* Tl₂PdHgCl₆(100) slab (C2/m, monoclinic), film thickness 10.3 Å: HSE12s (remark: doubtful: it includes the strain energy of another functional's geometry) surface energy 0.1 J/m²
* CaNbPd₆ (P4/mmm, tetragonal), La-on-Ca substitution (La_Ca), 1-in-4 replacement: rev-vdW-DF2 (remark: doubtful: it includes the strain energy of another functional's geometry) substitution energy -0.7 eV
* ordered Cd₀.₆Zn₀.₄S₀.₂Se₀.₈(112̄0) slab (R3m, rhombohedral), film thickness 4.1 Å: optPBE-vdW electron affinity 4.0 eV
* YSc₂InN (P4/mmm, tetragonal), neutral In vacancy (V_In), simulation box of 30 atoms: vdW-DF3-opt2 density of states within about 0.4 eV of the Fermi level 0.677 states/eV per atom